[DFT-r2SCAN] CdAl₄O₇ (1 1 1) (space group #15), top layer Cd, then Al: surface energy = 1.4 J/m²
[DD-RSH-CAM] Hf₃ZrO₈ (space group #1), substitutional Al on the Zr site: transition level above valence band (+1/-1) = 1.99 eV, transition level below conduction band (+1/-1) = 4.79 eV
[r2SCAN+rVV10] InAsSb (Sb fraction 0.756) (space group #216), chemically disordered alloy: mean nearest neighbour distances (In–As) = 2.67 Å, mean nearest neighbour distances (In–Sb) = 2.81 Å
[r2SCAN+rVV10] Sr₃Cu₂O₄Br₂ (space group #139): computed least direct gap = 1.17 eV
[r2SCAN+rVV10] CdGaSbS (space group R3m), (01-18) surface, ending in half a plane of CdS over GaSb, from the bulk band edges: electron affinity = 4.3 eV
[DFT-HSE06] rutile SnO2 (space group P42/mnm), Ta on Sn's site next to a vacancy of Sn (remark: the host may rearrange around Ta_Sn–v_Sn(0); Ta_Sn–v_Sn can rearrange into a lower defect; v_Sn(0) can rearrange into a lower defect; the host may rearrange around v_Sn(0); v_Sn can rearrange into a lower defect): binding energy (positive if they attract) (Fermi level at mid-gap) = 1.56 eV, binding energy (positive if they attract) (between neutral defects) = 2.98 eV
[r2SCAN with HSE06 band edges] Al₃O₃N (space group #166), substitutional C on the N site: zero phonon line (electron capture at charge 0) = 2.97 eV, relaxation energy (electron capture at charge 0) = 1.19 eV, mean phonon energy (electron capture at charge 0) = 81 meV, lower bound on the Huang Rhys factor (electron capture at charge 0) = 14.7, classical barrier to nonradiative capture (electron capture at charge 0) = 0.66 eV, emission peak if radiative (electron capture at charge 0) = 1.78 eV
[DFT-r2SCAN] hexagonal YPdAl (space group P-62m), (10-10) surface, ending in Y over Pd: surface energy = 1.5 J/m²
[r2SCAN with HSE06 band edges] MgAl₂SiN₄ (space group #121), substitutional C on the N site: unpaired electrons (charge +2) = 1, unpaired electrons (charge +1) = 0.00, unpaired electrons (charge 0) = 1, unpaired electrons (charge -1) = 0.00
[DFT-r2SCAN] Ru2NbIn (space group Fm-3m), (111) surface, ending in half a plane of Ru over Nb and, on the other side, ending in half a plane of Ru over In: mean surface energy = 2.76 J/m², mean tensile surface stress averaged over directions = 2.3 N/m
[r2SCAN+U+rVV10] MnInF3 (space group P-1), (010) surface, ending in F over In: moment within spheres of topmost atoms (Mn) = 4.06 μB
[r2SCAN with HSE06 band edges] Mg₂ZnSe₂S (space group #36), substitutional Li on the Mg site (remark: further charges may be stable): zero phonon line (electron capture at charge 0) = 2.59 eV, relaxation energy (electron capture at charge 0) = 0.65 eV, mean phonon energy (electron capture at charge 0) = 27 meV, lower bound on the Huang Rhys factor (electron capture at charge 0) = 24.6, classical barrier to nonradiative capture (electron capture at charge 0) = 1.44 eV, emission peak if radiative (electron capture at charge 0) = 1.94 eV
[DFT-r2SCAN] BaGaF₅ (space group #19), self-trapped hole (STH): trapping energy = 1.90 eV, level above valence band = 4.77 eV, distortion energy = 2.87 eV
[r2SCAN with HSE06 band edges] AgMg₂InS₄ (space group #121), substitutional Sr on the Ag site, under the most favorable growth conditions for the defect (remark: further charges may be stable): formation energy with Fermi level in mid gap = 1.17 eV
[DFT-HSE06] MoO₃ (space group #33), substitutional S on the O site, Wyck. 4a, frac. coords. 0.2 0.29 0.46: transition level above valence band (+4/+3) = 2.50 eV, transition level below conduction band (+4/+3) = 0.58 eV, transition level above valence band (+1/0) = 2.51 eV, transition level below conduction band (+1/0) = 0.56 eV
[r2SCAN+rVV10] CuZn₂GaTe₄ (space group #121), neutral Zn vacancy, under zinc-rich conditions: unrelaxed formation energy = 2.07 eV, change of net moment = 0.0 μB
[r2SCAN+rVV10 with HSE06 band edges] InTe (space group R3m), N on Te's site, site 3a at 0 0 0.28, in the growth that favours it most: formation energy with Fermi level at valence band top (charge 0) = 2.62 eV, formation energy with Fermi level at valence band top (charge -1) = 2.69 eV
[r2SCAN+rVV10 with HSE06 band edges] Li₂In₂SiSe₆ (space group #9), Si vacancy, under the most favorable growth conditions for the defect (remark: further charges may be stable): formation energy with Fermi level in mid gap = 1.55 eV
[DFT-r2SCAN] Cu₂ZnSi₀.₅Ge₀.₅S₄ (space group #31), chemically disordered alloy: formation energy = -0.6 eV per atom
[DFT-r2SCAN] keutschite (AgCu₂AsS₄), (0 0 1) surface plane, top layer half a layer of Cu, then 2 S: tensile surface stress averaged over directions = 0.0 N/m
[DFT-HSE06] bixbyite Y₂O₃, Y vacancy next to substitutional Ge on the Y site: metastable transition level above valence band (-1/-2) = 1.53 eV, metastable transition level below conduction band (-1/-2) = 4.13 eV, metastable transition level above valence band (-2/-3) = 4.81 eV, metastable transition level below conduction band (-2/-3) = 0.85 eV
[r2SCAN with HSE06 band edges] BaP₈ (space group #2), substitutional Se on the P site, crystallographic site 2i, (x, y, z) = (0.1, 0.38, 0.67): zero phonon line (hole capture at charge 0) = 0.87 eV, relaxation energy (hole capture at charge 0) = 0.43 eV, mean phonon energy (hole capture at charge 0) = 23 meV, lower bound on the Huang Rhys factor (hole capture at charge 0) = 19.1, classical barrier to nonradiative capture (hole capture at charge 0) = 0.11 eV, emission peak if radiative (hole capture at charge 0) = 0.43 eV
[r2SCAN+rVV10] meyerhofferite (CaB₃O₃(OH)₅·H₂O), (0 0 1) surface plane, top layer H, then H and O₃H₂: empty surface states below conduction bottom = 0.15 eV, tensile surface stress averaged over directions = 0.5 N/m
[DFT-r2SCAN] Co₆Si₂B (0001) (space group #189), top layer half a layer of Co₃B, then Co₃Si₂: tensile surface stress averaged over directions = 2.4 N/m
[DFT-r2SCAN] GdRu2Al10 (space group Cmcm), (111) surface, ending in 2 Al over 2 Al and GdAl: work function = 4.1 eV
[r2SCAN+rVV10] CuC₄N₂H₄Cl₂ (2 0 1̄) (space group #12), top layer 2 H, then 2 C: filled surface states above valence top = 0.12 eV, tensile surface stress averaged over directions = 0.1 N/m
[DFT-r2SCAN] Ca₃Si₂P₄ (1 0 1̄) (space group #14), top layer Si, then SiP, from the bulk band edges: ionization potential = 4.2 eV
[DFT-HSE06] C₉H₅CrNO₄ (space group #14), O vacancy, Wyck. 4e, frac. coords [0.45, 0.62, 0.05]: transition level above valence band (+1/0) = 0.39 eV, transition level below conduction band (+1/0) = 2.30 eV, transition level above valence band (0/-1) = 2.51 eV, transition level below conduction band (0/-1) = 0.18 eV
[DFT-r2SCAN] Cu4Ge (space group I4/m), (110) surface, ending in half a plane of Ge over Cu: outer atoms move out from slab middle (Ge) = -0.24 Å
[DFT-HSE06] Mg2GeSe4 (space group Pnma), Ge on Mg's site, site 4a at 0 0 0 (remark: further charges may be stable): transition level above valence band (+2/+1) = 0.48 eV, transition level below conduction band (+2/+1) = 1.95 eV, transition level above valence band (+1/0) = 0.79 eV, transition level below conduction band (+1/0) = 1.64 eV
[DFT-r2SCAN] CaYCuSe₃ (0 1 1) (space group #63), top layer Cu, then Se: filled surface states above valence top = 0.77 eV, tensile surface stress averaged over directions = 0.2 N/m
[DFT-r2SCAN] La₃Pd₄ (101̄1) (space group #148), top layer half a layer of Pd, then Pd and La: work function = 2.8 eV